Relaxed structures from a DFT study of the reaction SiH2Cl* → SiH2* + Cl* (decomposition of an adsorbed fragment; the group's Cl moves to a surface Ge atom that is three or more bonds from its site, and its Si atom bonds to a surface Ge atom that is two bonds from its site) at the two atoms of one dimer (Ge-SiH2Cl and Ge-Cl) on otherwise clean Si(001)-2×1, with its top layer of Ge

They can include metastable forms and reference structures, such as a clean host or a free molecule. Learned potentials proposed many of the starting structures, and made any amorphous part.

A slab (Cl2Ge16H36Si97), relaxed in r2SCAN+rVV10 with the first 64 atoms held:
151
Lattice="15.3748 0 0 0 15.3748 0 0 0 25" pbc="T T F"
H 1.922 0.789 6
H 5.766 0.789 6
H 9.609 0.789 6
H 13.453 0.789 6
H 1.922 3.055 6
H 5.766 3.055 6
H 9.609 3.055 6
H 13.453 3.055 6
H 1.922 4.633 6
H 5.766 4.633 6
H 9.609 4.633 6
H 13.453 4.633 6
H 1.922 6.899 6
H 5.766 6.899 6
H 9.609 6.899 6
H 13.453 6.899 6
H 1.922 8.476 6
H 5.766 8.476 6
H 9.609 8.476 6
H 13.453 8.476 6
H 1.922 10.742 6
H 5.766 10.742 6
H 9.609 10.742 6
H 13.453 10.742 6
H 1.922 12.32 6
H 5.766 12.32 6
H 9.609 12.32 6
H 13.453 12.32 6
H 1.922 14.586 6
H 5.766 14.586 6
H 9.609 14.586 6
H 13.453 14.586 6
Si 1.922 1.922 6.968
Si 5.766 1.922 6.968
Si 9.609 1.922 6.968
Si 13.453 1.922 6.968
Si 1.922 5.766 6.968
Si 5.766 5.766 6.968
Si 9.609 5.766 6.968
Si 13.453 5.766 6.968
Si 1.922 9.609 6.968
Si 5.766 9.609 6.968
Si 9.609 9.609 6.968
Si 13.453 9.609 6.968
Si 1.922 13.453 6.968
Si 5.766 13.453 6.968
Si 9.609 13.453 6.968
Si 13.453 13.453 6.968
Si 0 1.922 8.327
Si 3.844 1.922 8.327
Si 7.687 1.922 8.327
Si 11.531 1.922 8.327
Si 0 5.766 8.327
Si 3.844 5.766 8.327
Si 7.687 5.766 8.327
Si 11.531 5.766 8.327
Si 0 9.609 8.327
Si 3.844 9.609 8.327
Si 7.687 9.609 8.327
Si 11.531 9.609 8.327
Si 0 13.453 8.327
Si 3.844 13.453 8.327
Si 7.687 13.453 8.327
Si 11.531 13.453 8.327
Si 7.653 0 9.699
Si 15.328 -0.001 9.687
Si 3.883 3.846 9.689
Si 7.655 3.844 9.686
Si 11.539 3.848 9.704
Si 15.341 3.84 9.688
Si 3.878 7.68 9.68
Si 7.652 7.682 9.682
Si 11.578 7.674 9.659
Si 15.355 7.685 9.675
Si 3.875 11.538 9.672
Si 7.66 11.535 9.668
Si 11.582 11.547 9.67
Si 15.354 11.537 9.686
Si 3.869 15.372 9.703
Si 11.543 15.369 9.698
Si 9.632 7.654 10.919
Si 9.623 11.57 10.921
Si 1.925 3.84 10.962
Si 9.581 3.864 11.008
Si 1.926 7.688 10.962
Si 1.935 11.532 10.966
Si 1.899 15.373 10.976
Si 9.593 15.362 11.007
Si 13.444 3.832 11.124
Si 5.777 3.851 11.132
Si 5.758 7.665 11.123
Si 13.463 7.684 11.091
Si 5.766 11.54 11.087
Si 13.466 11.555 11.118
Si 13.437 15.37 11.129
Si 5.768 15.369 11.151
Si 9.707 9.611 12.134
Si 1.921 1.925 12.31
Si 9.597 1.926 12.33
Si 1.947 5.76 12.282
Si 9.535 5.8 12.346
Si 1.985 9.611 12.289
Si 1.914 13.448 12.314
Si 9.595 13.43 12.347
Si 5.766 1.928 12.532
Si 13.443 1.918 12.534
Si 13.445 5.768 12.495
Si 5.752 9.62 12.454
Si 13.484 9.61 12.47
Si 5.761 13.428 12.537
Si 13.422 13.458 12.55
Si 5.774 5.76 12.562
Si 7.856 9.605 13.478
Si 0.078 5.801 13.749
Si 0.104 9.584 13.734
Si 11.47 9.638 13.679
Si 0.07 1.784 13.807
Si 11.449 1.782 13.826
Si 3.768 2.054 13.806
Si 7.753 2.052 13.828
Si 3.748 5.639 13.781
Si 11.439 5.79 13.762
Si 3.79 9.721 13.797
Si 3.763 13.313 13.807
Si 11.407 13.527 13.828
Si 0.061 13.592 13.81
Si 7.748 5.737 13.911
Si 7.735 13.335 13.875
Ge 0.992 3.797 14.637
Ge 1.001 11.585 14.638
Ge 2.917 15.372 14.609
Ge 8.653 0.016 14.672
Ge 10.526 3.797 14.658
Ge 3.233 7.676 14.919
Ge 0.74 7.695 15.04
Ge 8.268 7.848 15.045
Ge 10.765 7.753 14.951
Ge 10.89 11.516 15.007
Ge 8.405 11.317 15.058
Ge 0.534 0 15.415
Ge 3.368 3.855 15.426
Ge 8.159 3.861 15.449
Ge 3.379 11.515 15.429
Ge 11.035 15.351 15.422
H 11.452 11.428 16.432
H 0.186 7.701 16.467
Si 7.587 9.611 16.602
H 6.102 9.676 16.58
Cl 3.971 7.61 16.986
Cl 11.661 7.801 16.954
H 8.07 9.6 18.009

A slab (Cl2Ge16H34Si97), relaxed in r2SCAN+rVV10 with the first 64 atoms held:
149
Lattice="15.3748 0 0 0 15.3748 0 0 0 25" pbc="T T F"
H 1.922 0.789 6
H 5.766 0.789 6
H 9.609 0.789 6
H 13.453 0.789 6
H 1.922 3.055 6
H 5.766 3.055 6
H 9.609 3.055 6
H 13.453 3.055 6
H 1.922 4.633 6
H 5.766 4.633 6
H 9.609 4.633 6
H 13.453 4.633 6
H 1.922 6.899 6
H 5.766 6.899 6
H 9.609 6.899 6
H 13.453 6.899 6
H 1.922 8.476 6
H 5.766 8.476 6
H 9.609 8.476 6
H 13.453 8.476 6
H 1.922 10.742 6
H 5.766 10.742 6
H 9.609 10.742 6
H 13.453 10.742 6
H 1.922 12.32 6
H 5.766 12.32 6
H 9.609 12.32 6
H 13.453 12.32 6
H 1.922 14.586 6
H 5.766 14.586 6
H 9.609 14.586 6
H 13.453 14.586 6
Si 1.922 1.922 6.968
Si 5.766 1.922 6.968
Si 9.609 1.922 6.968
Si 13.453 1.922 6.968
Si 1.922 5.766 6.968
Si 5.766 5.766 6.968
Si 9.609 5.766 6.968
Si 13.453 5.766 6.968
Si 1.922 9.609 6.968
Si 5.766 9.609 6.968
Si 9.609 9.609 6.968
Si 13.453 9.609 6.968
Si 1.922 13.453 6.968
Si 5.766 13.453 6.968
Si 9.609 13.453 6.968
Si 13.453 13.453 6.968
Si 0 1.922 8.327
Si 3.844 1.922 8.327
Si 7.687 1.922 8.327
Si 11.531 1.922 8.327
Si 0 5.766 8.327
Si 3.844 5.766 8.327
Si 7.687 5.766 8.327
Si 11.531 5.766 8.327
Si 0 9.609 8.327
Si 3.844 9.609 8.327
Si 7.687 9.609 8.327
Si 11.531 9.609 8.327
Si 0 13.453 8.327
Si 3.844 13.453 8.327
Si 7.687 13.453 8.327
Si 11.531 13.453 8.327
Si 7.654 -0.001 9.7
Si 15.329 -0.001 9.685
Si 3.882 3.847 9.689
Si 7.654 3.844 9.684
Si 11.538 3.847 9.702
Si 15.342 3.841 9.688
Si 3.873 7.679 9.681
Si 7.648 7.682 9.681
Si 11.575 7.674 9.659
Si 15.356 7.685 9.677
Si 3.875 11.537 9.672
Si 7.664 11.536 9.67
Si 11.582 11.548 9.671
Si 15.356 11.536 9.687
Si 3.871 15.372 9.701
Si 11.541 15.369 9.699
Si 9.628 7.653 10.918
Si 9.627 11.57 10.928
Si 1.901 -0.001 10.973
Si 1.924 3.842 10.965
Si 9.58 3.863 11.005
Si 1.923 7.687 10.97
Si 1.936 11.527 10.971
Si 9.594 15.356 11.013
Si 13.438 -0.001 11.124
Si 13.443 3.832 11.122
Si 5.778 3.85 11.128
Si 5.754 7.664 11.121
Si 13.461 7.684 11.088
Si 5.768 11.543 11.086
Si 13.466 11.557 11.116
Si 5.768 15.37 11.148
Si 9.706 9.609 12.136
Si 1.92 1.923 12.308
Si 9.595 1.926 12.327
Si 1.949 5.764 12.296
Si 9.533 5.799 12.344
Si 1.99 9.604 12.305
Si 1.916 13.449 12.311
Si 5.753 9.621 12.448
Si 9.595 13.421 12.365
Si 5.765 1.928 12.53
Si 13.443 1.919 12.531
Si 13.438 5.769 12.491
Si 13.479 9.611 12.463
Si 5.76 13.431 12.535
Si 13.429 13.463 12.545
Si 5.777 5.757 12.558
Si 7.851 9.602 13.475
Si 0.088 9.583 13.739
Si 11.474 9.647 13.679
Si 0.07 1.784 13.803
Si 11.448 1.792 13.82
Si 3.767 2.056 13.803
Si 7.752 2.053 13.825
Si 3.758 5.627 13.783
Si 0.061 5.802 13.755
Si 11.435 5.796 13.761
Si 3.804 9.73 13.802
Si 3.764 13.313 13.805
Si 11.426 13.544 13.832
Si 0.064 13.596 13.806
Si 7.748 5.737 13.909
Si 7.727 13.335 13.882
Ge 0.982 3.801 14.635
Ge 0.993 11.583 14.632
Ge 2.917 15.373 14.605
Ge 8.649 0.017 14.669
Ge 10.523 3.804 14.655
Ge 3.279 7.673 14.915
Ge 10.766 7.761 14.949
Ge 0.762 7.695 15.031
Ge 8.268 7.848 15.044
Ge 10.889 11.527 15.004
Ge 8.398 11.315 15.058
Ge 0.535 0.002 15.412
Ge 3.361 3.851 15.429
Ge 8.157 3.861 15.448
Ge 3.374 11.52 15.431
Ge 11.032 15.366 15.417
H 6.083 9.675 16.532
Si 7.567 9.61 16.591
Cl 4.021 7.594 16.979
Cl 11.662 7.798 16.952
H 8.015 9.599 18.01

A slab (Cl2Ge16H34Si97), relaxed in r2SCAN+rVV10 with the first 64 atoms held:
149
Lattice="15.3748 0 0 0 15.3748 0 0 0 25" pbc="T T F"
H 1.922 0.789 6
H 5.766 0.789 6
H 9.609 0.789 6
H 13.453 0.789 6
H 1.922 3.055 6
H 5.766 3.055 6
H 9.609 3.055 6
H 13.453 3.055 6
H 1.922 4.633 6
H 5.766 4.633 6
H 9.609 4.633 6
H 13.453 4.633 6
H 1.922 6.899 6
H 5.766 6.899 6
H 9.609 6.899 6
H 13.453 6.899 6
H 1.922 8.476 6
H 5.766 8.476 6
H 9.609 8.476 6
H 13.453 8.476 6
H 1.922 10.742 6
H 5.766 10.742 6
H 9.609 10.742 6
H 13.453 10.742 6
H 1.922 12.32 6
H 5.766 12.32 6
H 9.609 12.32 6
H 13.453 12.32 6
H 1.922 14.586 6
H 5.766 14.586 6
H 9.609 14.586 6
H 13.453 14.586 6
Si 1.922 1.922 6.968
Si 5.766 1.922 6.968
Si 9.609 1.922 6.968
Si 13.453 1.922 6.968
Si 1.922 5.766 6.968
Si 5.766 5.766 6.968
Si 9.609 5.766 6.968
Si 13.453 5.766 6.968
Si 1.922 9.609 6.968
Si 5.766 9.609 6.968
Si 9.609 9.609 6.968
Si 13.453 9.609 6.968
Si 1.922 13.453 6.968
Si 5.766 13.453 6.968
Si 9.609 13.453 6.968
Si 13.453 13.453 6.968
Si 0 1.922 8.327
Si 3.844 1.922 8.327
Si 7.687 1.922 8.327
Si 11.531 1.922 8.327
Si 0 5.766 8.327
Si 3.844 5.766 8.327
Si 7.687 5.766 8.327
Si 11.531 5.766 8.327
Si 0 9.609 8.327
Si 3.844 9.609 8.327
Si 7.687 9.609 8.327
Si 11.531 9.609 8.327
Si 0 13.453 8.327
Si 3.844 13.453 8.327
Si 7.687 13.453 8.327
Si 11.531 13.453 8.327
Si 7.636 0 9.694
Si 15.322 0.001 9.685
Si 3.891 3.846 9.691
Si 7.669 3.843 9.689
Si 11.559 3.85 9.703
Si 15.349 3.844 9.69
Si 3.855 7.681 9.679
Si 7.646 7.684 9.679
Si 11.57 7.673 9.666
Si 15.335 7.684 9.683
Si 3.887 11.539 9.676
Si 7.669 11.535 9.673
Si 11.596 11.544 9.667
Si 15.369 11.533 9.683
Si 3.864 15.372 9.696
Si 11.526 15.37 9.698
Si 9.617 7.652 10.925
Si 9.643 11.563 10.918
Si 1.897 0.003 10.966
Si 1.936 3.847 10.966
Si 9.603 3.855 11.003
Si 1.905 7.689 10.969
Si 1.948 11.534 10.969
Si 9.568 15.358 11.003
Si 13.423 0.007 11.118
Si 5.791 3.845 11.133
Si 13.462 3.848 11.134
Si 5.742 7.675 11.101
Si 13.443 7.673 11.114
Si 13.482 11.536 11.109
Si 5.778 11.553 11.1
Si 5.751 15.366 11.146
Si 9.713 9.611 12.145
Si 1.914 1.925 12.302
Si 9.596 1.918 12.331
Si 1.907 5.767 12.306
Si 9.587 5.787 12.344
Si 1.948 9.611 12.307
Si 9.533 13.421 12.337
Si 1.912 13.456 12.305
Si 5.754 9.613 12.443
Si 5.761 1.924 12.533
Si 13.441 1.921 12.53
Si 5.753 5.774 12.534
Si 13.429 5.766 12.54
Si 13.509 9.607 12.485
Si 13.462 13.457 12.507
Si 5.777 13.44 12.557
Si 7.852 9.62 13.48
Si 11.49 9.607 13.687
Si 11.438 13.439 13.744
Si 0.068 1.795 13.798
Si 7.75 1.796 13.827
Si 3.759 2.053 13.8
Si 11.449 2.063 13.827
Si 3.754 5.637 13.796
Si 11.412 5.662 13.81
Si 0.061 5.902 13.804
Si 0.1 9.477 13.796
Si 3.804 9.74 13.797
Si 3.761 13.323 13.795
Si 0.069 13.584 13.805
Si 7.724 5.866 13.872
Si 7.75 13.479 13.907
Ge 2.9 -0.001 14.608
Ge 0.924 3.849 14.609
Ge 2.916 7.696 14.604
Ge 0.937 11.532 14.613
Ge 10.522 0.048 14.654
Ge 8.663 3.822 14.679
Ge 10.851 7.69 14.942
Ge 8.286 11.372 15.044
Ge 10.782 11.492 14.965
Ge 8.362 7.896 15.055
Ge 0.518 0.004 15.416
Ge 3.307 3.846 15.414
Ge 11.047 3.866 15.437
Ge 0.532 7.693 15.423
Ge 3.326 11.532 15.411
Ge 8.155 15.358 15.443
H 6.103 9.59 16.571
Si 7.593 9.621 16.604
Cl 11.684 7.725 16.963
Cl 11.673 11.551 16.96
H 8.052 9.619 18.018
